DFT results

Task: estimate the r2SCAN result for Pt4SeS3 [P-42m].
Answer: average volume per atom 19.4 Å3/atom

Task: estimate the PBEsol result for Ti4CP3 [P6_3/mmc].
Answer: average volume per atom 13.6 Å3/atom

Task: estimate the r2SCAN result for BaCu3S3 [Pm-3n] (element: Ba).
Answer: frequency of the softest of the zone-centre optic and cell-doubling modes calculated with r2SCAN 6 cm^-1

Q: What does r2SCAN+rVV10, from the Fermi surface give for In3Se4 [R-3m]?
A: The average Drude plasma frequency is 3.38 eV.

Task: estimate the AMSET without the carriers' screening of phonons (r2SCAN's bands fitted to HSE06's, with spin-orbit coupling) result for Hg2AsP3 [P2_1] (temperature: 600, bands: hse06, carriers: holes, doping: 19).
Answer: p-type carrier mobility at 600 K computed with AMSET 34 cm² V⁻¹ s⁻¹, hole drift mobility along the second-best axis at T = 600 K from AMSET 28 cm² V⁻¹ s⁻¹, relative contribution of polar optical phonons to hole scattering in the pure crystal at 600 K 91 %, Fröhlich scattering rate for holes in the pristine material at 600 K 85.6 per ps, μ_h (p = 10¹⁹ cm⁻³, 600 K, AMSET) 29 cm² V⁻¹ s⁻¹ and electrical conductivity σ computed with AMSET for 10¹⁹ cm⁻³ hole doping at 600 K 46 S/cm

Q: What does r2SCAN+U give for Lu2Ni2O7 [Fd-3m]?
A: The total magnetic moment per atom is 0.00 μB/atom.

Q: What does Boltzmann equation in r2SCAN+rVV10 give for AgTiO(AsO4) [Pna21] (temperature: 300)?
A: The mean fractional phonon linewidth ⟨Γ/ω⟩ at T = 300 K from vdW-corrected r²SCAN is 6.2 % and the wave-like tunneling fraction of the lattice thermal conductivity at 300 K from r2SCAN with van der Waals corrections is 73 %.

Task: estimate the r2SCAN result for Hf3WN6 [Ia-3].
Answer: D_calc 10.94 g/cm3, energy above the convex hull of competing phases 36 meV atom⁻¹ and cohesive energy per atom 7.02 eV atom⁻¹

Task: estimate the r2SCAN result for Co4Al2O9 [P-3c1] (temperature: 300).
Answer: κ_ph ∥ c (300 K, BTE, r2SCAN) 40.16 W m-1 K-1

Q: What does PBEsol, with the gap widened to HSE06's give for Th3As4 [I-43d] (carriers: electrons)?
A: The optical dielectric constant ε_∞ with the gap opened to match HSE06 is 22.7 and the static dielectric constant with the band gap corrected to the HSE06 value is 36.9.

Q: What does strained cells' stresses (r2SCAN+rVV10) give for Cu3ScSe3 [R-3] (temperature: 300, bands: hse06, carriers: electrons, doping: 19)?
A: The longitudinal elastic constant supplied to AMSET is 121 GPa.

Task: estimate the r2SCAN result for BeAlBS4 [I-4].
Answer: D_calc 2.53 g/cm3, energy above the convex hull of competing phases 64 meV atom⁻¹ and cohesive energy per atom 4.54 eV atom⁻¹

Task: estimate the r2SCAN result for MgAlSiP3 [Cc].
Answer: average volume per atom 20.8 Å3/atom

Q: What does HSE06 give for Li2Ti4O9 [P-3c1]?
A: The computed direct band gap is 4.24 eV and the D_calc is 3.88 g/cm3.

Task: estimate the r2SCAN+rVV10 result for CdTe2 [Pbca].
Answer: bulk modulus 44 GPa

Task: estimate the r2SCAN result for Ac2Ge2O7 [P2_1/c].
Answer: formation energy from the elements -2.81 eV atom⁻¹

Task: estimate the r2SCAN result for NaGa2(N3)N2 [Cmc2_1].
Answer: D_calc 3.97 g/cm3, energy above the convex hull of competing phases 60 meV atom⁻¹ and cohesive energy per atom 4.17 eV atom⁻¹

Q: What does r2SCAN give for BeAl2O4 [Fd-3m] (temperature: 300)?
A: The κ_ph ∥ c (300 K, BTE, r2SCAN) is 35.06 W m-1 K-1.
Measurements on BeAl2O4 (olivine, Pnma) find a thermal conductivity of 0.23 W/(cm K) (single crystal).

Task: estimate the r2SCAN result for ZrNb3O6(10-11) surface [P6_322].
Answer: surface energy σ 1.52 J/m²

Task: estimate the r2SCAN+U result for MgCo2V2O8 [C2/m].
Answer: total magnetic moment per atom 0.00 μB/atom

Q: What does r2SCAN give for LiYMgWN4 [P21/c]?
A: The average volume per atom is 13.7 Å3/atom.

Q: What does HSEsol give for Mg2TaN3 [Cmc2_1]?
A: The computed direct band gap is 4.38 eV, the D_calc is 5.81 g/cm3 and the energy above the convex hull of competing phases is 98 meV atom⁻¹.

Q: What does r2SCANh give for Zn2AlO2N [Cmc2_1]?
A: The ion-clamped dielectric constant is 3.91, the lowest Γ-point optical vibrational wavenumber is 119 cm^-1 and the wavenumber of the highest vibrational mode at the Brillouin zone center with TO–LO splitting is 864 cm^-1.

Task: estimate the r2SCAN result for CsInBi2Sb2 [Pnma].
Answer: average volume per atom 40.4 Å3/atom